Calculated properties

## α-cristobalite SiO2(101) surface with 4.9 single silanol groups per nm², band of the O-H stretch of weakly hydrogen-bonded OH bonded to Si (the higher in wavenumber of 2 such; 2 modes per cell) at the reacting site before the step O-H* + GaMe3 → O-GaMe2* + CH4, supercell cross-section 1.6 nm²
DFT (PBEsol) results
⟨d⟩ of the stretching bonds: 0.979 Å

## hydroxylated monoclinic HfO2(-111), with 2.3 terminal OH and 2.3 bridging OH per nm², band of the O-H stretch of hydrogen-bonded OH bonded to Hf and In (one mode per cell) at the reacting site after the step O-H* + InMe3 → O-InMe2* + CH4, 1.3 nm² cell
r²SCAN+rVV10 results
remark: the product may have lower forms
⟨d⟩ of the stretching bonds: 0.966 Å
length of the H···O hydrogen bond: 2.16 Å

## β-Si3N4(0001) functionalized with NH2 at 6.0/nm² and NH at 6.0/nm², band of the Si-N stretch of NH2 bonded to Si (one mode per cell) at the reacting site before the step N-Hf(NH2)(NMe2)2* + NH3 → N-Hf(NH2)2(NMe2)* + HNMe2 (earlier: Hf(NMe2)4 binds at N-H and loses NMe2 as HNMe2, then NH3 replaces the grafted group's NMe2 with NH2, releasing HNMe2), supercell cross-section 1.5 nm²
DFT (PBEsol) results
⟨d⟩ of the stretching bonds: 1.713 Å